{"compound": "CsRbKBi", "space_group": "F-43m, No. 216", "system": "keeping the CsRbKSb lattice", "method": "r2SCAN", "computed band gap Eg [eV]": 1.07}